Computed values

| Crystal | Space group | System | measured | Functional | Remark | Theoretical smallest valence-to-conduction band gap at the same k-point [eV] |
|---|---|---|---|---|---|---|
| trigonal Hf3 S4 Se2 | P3̄m1 | P3̄m1 ordering, 33% unlike pairs | - | B3LYP | - | 2.536 |
| hexagonal actinium mononitride (AcN) | P6₃mc | - | - | HSE | - | 1.607 |
| rhombohedral Al1 Ga1 La1 O6 Y1 | R3 | (0001) in-plane biaxial strain of +3% | - | GW (G₀W₀@PBE) | - | 5.472 |
| PbTiO3 | Amm2 | - | - | GW (G₀W₀@LDA) | - | 3.754 |
| rock-salt barium monotelluride | - | under uniaxial strain of -4.5% in the [111] direction | - | GW (G₀W₀@PBE) | - | 2.789 |
| orthorhombic potassium strontium orthovanadate (KSrVO₄) | Pnma | - | - | rSCAN | - | 4.114 |
| 3R-MoSe2 | R3m | -2% biaxial strain in the (0001) plane | unstrained MoSe2 (P63/mmc): smallest direct gap 1.57 eV (300 K, A exciton transition energy, exciton binding not added) | GW (G₀W₀@PBE) | - | 1.961 |
| tetragonal Bi1 O1 S2 Y1 | P4/nmm | - | - | HSE | doubtful: the k-points may have missed a band edge, or a crossing of bands | 1.222 |
| Ca4PtO6 | R-3c | on the lattice of Sr4PtO6 | - | HSE06@PBE | - | 3.893 |
| PbI2 | - | sheet | - | HSE | - | 3.624 |
| Ge3Si | P3m1 | +1.5% biaxial strain in the (0001) plane, other dimensions held | - | rSCAN | - | 0.258 |
| tetragonal Sr₃Ti₂ZrO₉ (strontium titanium zirconium oxide) | P4/mmm | - | - | revPBE+U | - | 2.630 |
| trigonal Bi1 Ge2 S5 Sb1 | P3m1 | - | - | HSE | - | 0.857 |
| InGa3Se3S | P3m1 | -2.4% biaxial strain in the (0001) plane | - | vdW-DF | - | 1.364 |
| rhombohedral caesium dichloroiodide (CsICl₂) | R3̄m | +4.5% shear deformation between [0001] and [11̄00] | - | PBE0@PBE | - | 4.346 |
| cubic Y2O3 | Ia-3 | +2.4% biaxial strain in the (001) plane | unstrained Y2O3 (Ia-3): band gap 5.5 eV | GGA-PBEsol | - | 3.936 |